[the Boltzmann equation for a metal (r2SCAN, scaled by Ziman's formula, with PBEsol's spin-orbit correction)] W₇Cr (#166): electrical resistivity due to phonon scattering at 77 K in the Ziman approximation, using r2SCAN with any correction for spin-orbit interaction = 1.04 uOhm cm
[HSE06 hybrid DFT] MgBe₂Se₃ (#9): calculated smallest direct gap = 3.85 eV
[r2SCAN meta-GGA] CuAl2-type FeGe₂, (312) surface: surface energy = 1.23 J/m²
[r2SCAN+U] Sc₃VO₆ (#148): shear modulus G = 82 GPa, elastic modulus (E) = 216 GPa
[r2SCAN meta-GGA] Al₂CS (#122): density = 2.68 g/cm^3, energy relative to the most stable decomposition products = -21 meV atom⁻¹, crystal binding energy relative to isolated atoms = 5.16 eV/atom
[r2SCAN+U] CrV(P2O7)2 (P1): atomic volume = 12.6 A^3/atom
[r2SCAN meta-GGA] chalcopyrite CuAlS2 (I-42d), (110) surface: valence band maximum below the vacuum level = 5.65 eV
[HSE06 hybrid DFT] Rb3SeS2 (P-62m): calculated electronic band gap = 2.12 eV
[revTPSS] Y₄Ni₃Ge (#25): atomic volume = 20.5 A^3/atom
[r2SCAN meta-GGA] rhombohedral NaNbO₃ (#161): E_form = -2.74 eV/atom; vs lab value: NaNbO3 (Pbcm): formation enthalpy -1315.9 kJ/mol (298 K)
[r2SCAN meta-GGA] CaZr₄N₅ (#87): electrical resistivity of a square nanowire 8 nm wide at room temperature (r2SCAN, with any SOC correction) = 26.6 uOhm cm, r2SCAN Drude scattering time τ of electrons at room temperature, including any SOC correction = 6.3 fs, electrical resistivity due to phonon scattering at 77 K in the Ziman approximation, using r2SCAN with any correction for spin-orbit interaction = 1.87 uOhm cm, ħω_p (r2SCAN, incl. any SOC correction) = 5.88 eV, phonon-limited temperature coefficient of resistivity α (300 K) = 0.439 % per K, resistivity along the most resistive direction divided by that along the least resistive (r²SCAN, any spin-orbit correction included) = 1.33
[HSE06+D3] Cu₂BeGeTe₄ (#82): calculated smallest direct gap = 1.23 eV, density = 6.12 g/cm^3, energy relative to the most stable decomposition products = -10 meV atom⁻¹